First-principles data

We ran r2SCAN on Ta5N6 (No. 193) and found that its bulk modulus (uniform strain with no internal relaxation) is 341 GPa.